First-principles data

La₂N₂Se in C2/c, No. 15, holes | HSE06 + SOC | highest power factor over relaxation time (300 K): 21 ×10¹⁰ W/(m K² s) | highest power factor over relaxation time (600 K): 42 ×10¹⁰ W/(m K² s) | highest power factor over relaxation time (900 K): 64 ×10¹⁰ W/(m K² s)